DFT results

With r²SCAN+rVV10, we obtain for Rb2Ge2S5 (#15) a density of 3.09 g/cm³, an energy above competing phases of -39 meV/atom and a cohesive energy of 3.72 eV/atom. Experimentally, Rb2Ge2S5 (monoclinic) has a density of 3.11 g/cm³ (calculated from lattice parameters, X-ray).
With r2SCAN, we obtain for La4Mg6IrSn6 intermetallic (#229) a density of 6.27 g/cm³, a cohesive energy of 3.65 eV/atom and a states at Fermi level of 0.346 per eV per atom.